First-principles data

At the transition-state theory on rev-vdW-DF2//r²SCAN+rVV10 level, H2O adsorbed on a full inhibitor layer of butanoic acid (bound by nPrCOOH + OH* → C4H7O2* + H2O; 3.4 per nm²) on amorphous SiO2 with 4.1 OH per 100 Å² of surface (1.45 nm² cell) (remark: r2SCAN+rVV10 missed its lab check on layers' densities and losses; one patch of a glass that a learned potential made; the slab has a lower form) shows an Arrhenius activation energy E_a,des for desorption of the intact molecule, T = 250 °C of 0.35 eV, a log10(k_des/s⁻¹) for molecular desorption at 150 °C of 11.9 and a log10(k_des/s⁻¹) for molecular desorption at 250 °C of 12.7.
At the r²SCAN+rVV10 level, (tert-butylimido)tris(dimethylamido)tantalum adsorbed on a full inhibitor layer of (dimethylamino)trimethylsilane (bound by SiMe3(NMe2) → SiC5H14N* + ½ H2; 1.9 per nm²) on clean Ru(0001) surface (1.57 nm² cell) shows a nearest-neighbour distance from the molecule's Ta to inhibitor H of 3.30 Å.
At the optB88-vdW//r²SCAN+rVV10 level, H2 adsorbed on TiN(111) covered by a full O layer sitting where the next N layer would be, one-third H-terminated, with the O-MoOF3* formed by O-H* + MoOF4 → O-MoOF3* + HF (0.93 nm² cell) (remark: not checked against measurements) shows a molecular adsorption energy (negative if bound) of -0.13 eV.
According to transition-state theory on rev-vdW-DF2//r²SCAN+rVV10, the reaction [C6H5N]H* + Hf(NMe2)4 → [C6H5N]Hf(NMe2)3* + HNMe2 (Hf(NMe2)4 = tetrakis(dimethylamido)hafnium) at a full inhibitor layer of aniline (bound by aniline → C6H6N* + H*; 1.7 per nm²) on bare amorphous HfO2 surface (1.19 nm² cell, gas at 10 Pa) (remark: not checked against measurements; one patch of a glass that a learned potential made; with estimated vibrations) has an Arrhenius E_a of the reaction from the adsorbed state at 250 °C of 1.96 eV, a log10 of the surface reaction rate constant relative to the adsorbed state, k in s⁻¹, T = 250 °C of -5.8, a decadic logarithm of the reverse reaction rate constant, k in s⁻¹, at 250 °C of 5.2 and a decadic logarithm of the reaction probability per incident molecule at 250 °C of -16.1.
According to r²SCAN+rVV10, the reaction HfCl4 → HfCl3* + Cl* at a full inhibitor layer of 1-hexene (bound by BuCHCH2 → C6H11* + ½ H2; 2.7 per nm²), less one molecule per cell, on bare Cu(111) (1.48 nm² cell) (remark: not checked against measurements; the inhibitors move aside, over an unknown barrier) has a ΔE_TS (vs. separated reactants) of -1.43 eV, an activation barrier relative to the adsorbed state of 0.16 eV, an inhibitor-induced shift in transition-state energy (inhibited minus uninhibited surface, each at its best site) of -0.32 eV and an energy of the adsorbed products relative to the separated reactants of -1.45 eV.
At the optB88-vdW//r²SCAN+rVV10 level, the reaction [C8H17O3P]H* + MoCl5 → [C8H17O3P]MoCl4* + HCl at a full inhibitor layer of octylphosphonic acid (bound by OctPO3H2 → OctPO3H2*; 4.5 per nm²), less one molecule per cell, on amorphous Al2O3 with 7.2 OH per 100 Å² of surface (1.11 nm² cell) (remark: not checked against measurements; from a constrained structure, not a true saddle; one patch of a glass that a learned potential made; the products lie above the transition state; the reference layer relaxed to a lower form; the slab has a lower form) shows a ΔE_TS (vs. separated reactants) of -0.86 eV.
At the r²SCAN+rVV10 level, the reaction O-[C3H9Si]* + MoCl5 → O-MoCl4* + [C3H9Si]Cl at a full inhibitor layer of (dimethylamino)trimethylsilane (bound by SiMe3(NMe2) + H* → SiC3H9* + C2H7N; 2.7 per nm²) on OH-terminated a-MoO3 (4.1 OH/nm²) as a model for molybdenum native oxide (1.46 nm² cell) (remark: an unconfirmed saddle; one patch of a glass that a learned potential made) shows a Bader charge on the reacting O atom in the transition state of -1.20 e, a Bader charge on the reacting Si atom in the transition state of 2.87 e, a Bader charge on the reacting Mo atom in the transition state of 2.17 e and a Bader charge on the reacting Cl atom in the transition state of -0.54 e.
At the RPBE//r²SCAN+rVV10 level, the reaction Ru(dmbd)(CO)3 → C9H9O3Ru* + H* (by C-H scission, with the H going to the surface's N; Ru(dmbd)(CO)3 = tricarbonyl(2,3-dimethylbutadiene)ruthenium) on clean distorted cubic-phase TaN(100) (1.54 nm² cell) (remark: r2SCAN+rVV10 missed its lab check on barriers; a structure isn't fully relaxed; its electronic state is in doubt; the ideal slab's distortion is peculiar to this cell) shows a ΔE_TS (vs. separated reactants) of 1.30 eV.
At the transition-state theory on optB88-vdW//r²SCAN+rVV10 level, the reaction [C6H5N]H* + MoCl5 → [C6H5N]MoCl4* + HCl at a full inhibitor layer of aniline (bound by aniline + OH* → C6H6N* + H2O; 4.9 per nm²) on hydroxylated wurtzite ZnO(0001), with 5.6 bridging OH per nm² (1.44 nm² cell, gas at 10 Pa) (remark: not checked against measurements; from a constrained structure, not a true saddle; the polar slab has an unscreened field; with estimated vibrations) shows a decadic logarithm of the reaction probability per incident molecule at 400 °C of -31.6.
At the transition-state theory on rev-vdW-DF2//r²SCAN+rVV10 level, the reaction O-[C3H9Si]* + Hf(NMe2)4 → O-Hf(NMe2)3* + [C3H9Si]NMe2 (Hf(NMe2)4 = tetrakis(dimethylamido)hafnium) at a full inhibitor layer of (dimethylamino)trimethylsilane (bound by SiMe3(NMe2) → SiC3H9* + C2H6N*; 1.1 per nm²) on Mo(110), with half a layer of O in threefold hollows (2×1) (1.82 nm² cell, gas at 10 Pa) (remark: not checked against measurements; from a constrained structure, not a true saddle; the top is only an upper limit; the top may be a constrained point on the way into the layer; with estimated vibrations) shows a log10 of the surface reaction rate constant relative to the adsorbed state, k in s⁻¹, T = 250 °C of -14.0.
At the transition-state theory on optB88-vdW//r²SCAN+rVV10 level, the reaction N-H* + Ru(EtCp)2 → N-Ru(EtCp)* + EtCpH (Ru(EtCp)2 = bis(ethylcyclopentadienyl)ruthenium) on amorphous Si3N4 with 4.3 × 10¹⁴ F/cm² and 4.3 × 10¹⁴ NH/cm² (1.16 nm² cell, gas at 10 Pa) (remark: r2SCAN+rVV10 missed its lab check on sticking probabilities; crowded by its periodic images; its edge-sharing tetrahedra may be unusually reactive; one patch of a glass that a learned potential made; the product can fall back, so it assumes a further step that takes 1 s; the slab has a lower form) shows a log10 of the net turnover frequency in s⁻¹ at 150 °C, neglecting competing reactions of -19.1, a log10 of the net turnover frequency in s⁻¹ at 250 °C, neglecting competing reactions of -14.8, a log10 of the net turnover frequency in s⁻¹ at 350 °C, neglecting competing reactions of -11.8 and a log10 of the net turnover frequency in s⁻¹ at 450 °C, neglecting competing reactions of -9.9.
At the transition-state theory on rev-vdW-DF2//r²SCAN+rVV10 level, the reaction [C6H6N]* + MoO2Cl2 → Cl* + [C6H6N]MoO2Cl at a full inhibitor layer of aniline (bound by aniline → C6H6N* + ½ H2; 3.5 per nm²) on W(110)-(2×1)-O (0.5 ML, threefold hollow sites) (1.70 nm² cell, gas at 10 Pa) (remark: not checked against measurements; an unconfirmed saddle; with estimated vibrations) shows a log10 of the net turnover frequency in s⁻¹ at 250 °C, neglecting competing reactions of -15.0, a log10 of the net turnover frequency in s⁻¹ at 400 °C, neglecting competing reactions of -11.9 and a log10 of the net turnover frequency in s⁻¹ at 550 °C, neglecting competing reactions of -9.8.
According to transition-state theory on optB88-vdW//r²SCAN+rVV10, the reaction MoCl5 → MoCl4* + Cl* at a full inhibitor layer of pyridine (bound by pyridine → C5H4N* + ½ H2; 4.2 per nm²) on clean Pt(111) surface (1.67 nm² cell, gas at 10 Pa) (remark: not checked against measurements; a product has no bond to the surface, and might desorb; each molecule is taken to wait as the bound ion; the adsorbed precursor is ionized, so this holds only at about one per cell; the product can fall back, so it assumes a further step that takes 1 s; with estimated vibrations) has a log10 of the net turnover frequency in s⁻¹ at 250 °C, neglecting competing reactions of -9.2, a log10 of the net turnover frequency in s⁻¹ at 400 °C, neglecting competing reactions of -7.3 and a log10 of the net turnover frequency in s⁻¹ at 550 °C, neglecting competing reactions of -6.8.
At the HSE06-D3(BJ)//r²SCAN+rVV10 level, the reaction O-[C3H9Si]* + MoCl5 → O-MoCl4* + [C3H9Si]Cl at a full inhibitor layer of (dimethylamino)trimethylsilane (bound by SiMe3(NMe2) + H* → SiC3H9* + C2H7N; 3.4 per nm²), less one molecule per cell, on (2×1)-reconstructed Si(100) with each dimer capped by one OH and one H (OH groups all on the same side of the row) (1.18 nm² cell) (remark: not checked against measurements; an unconfirmed saddle; its electronic state is in doubt) shows a ΔE_TS (vs. separated reactants) of 1.05 eV.
According to transition-state theory on optB88-vdW//r²SCAN+rVV10 (no better than guessing on published processes), the initial uptake of bis(1-dimethylamino-2-propoxo)copper with no inhibitor on uncovered TiN(100) vs. amorphous Si3N4 functionalized with NH2 at 4.3/nm² and NH at 4.3/nm² (precursor at 10 Pa) (remark: r2SCAN+rVV10 missed its lab check on sticking probabilities; first steps on ideal surfaces, not a film's selectivity; one patch of a glass that a learned potential made; the limits are for a further step that takes 1 s or no time; the slab has a lower form; this approach missed its lab check on selectivity; uptake on TiN(100) may be too high) has a lower limit of log10 of the uptake rate on TiN(100) over that on Si3N4 at 150 °C of 0.0 and an upper limit of log10 of the uptake rate on TiN(100) over that on Si3N4 at 150 °C of 1.9.
At the transition-state theory on r²SCAN+rVV10 level, the reaction C4H9S* + H2O → BuSH + OH* at a full inhibitor layer of butanethiol (bound by BuSH → C4H9S* + H*; 5.1 per nm²) on bare TiSi2(001) in the C54 phase (1.57 nm² cell, gas at 10 Pa) (remark: this method missed its lab check on layers' densities and losses; the slab has a lower form) shows an Arrhenius activation energy of the gaseous product's desorption step, 250 °C of 0.78 eV, a log10 of the attempt frequency for desorption of the volatile product in s⁻¹ at 250 °C of 18.7 and a log10 of the rate coefficient for desorption of the gaseous product in s⁻¹ at 250 °C of 11.2.
According to transition-state theory on rev-vdW-DF2//r²SCAN+rVV10 (no better than guessing on published processes), the initial uptake of MoO2Cl2 with no inhibitor on bare Cu(110) as against amorphous HfO2 with 6.7 × 10¹⁴ OH/cm² (precursor at 10 Pa) (remark: this method missed its lab check on sticking probabilities; first steps on ideal surfaces, not a film's selectivity; one patch of a glass that a learned potential made; the limits are for a further step that takes 1 s or no time; this approach missed its lab check on selectivity; uptake on Cu(110) may be too high) has a lower limit of log_10[R_uptake(Cu(110))/R_uptake(HfO2)] at 400 °C of -1.6, a lower limit of log_10[R_uptake(Cu(110))/R_uptake(HfO2)] at 550 °C of -4.0, an upper limit of log10(R_Cu(110)/R_HfO2) for uptake at 400 °C of 0.1 and an upper limit of log10(R_Cu(110)/R_HfO2) for uptake at 550 °C of 0.4.
According to r²SCAN+rVV10, the reaction O-H* + MoO2Cl2 → O-MoO2Cl* + HCl at a full inhibitor layer of 3-hexyne (bound by hexyne + H* → C6H11*; 2.7 per nm²), less one molecule per cell, on amorphous WO3 with 4.1 OH/nm² (model of the native oxide on W) (1.46 nm² cell) (remark: not checked against measurements; one patch of a glass that a learned potential made) has an energy of the adsorbed products relative to the separated reactants of -0.19 eV and a reaction energy including product desorption, relative to the separated reactants of 0.17 eV.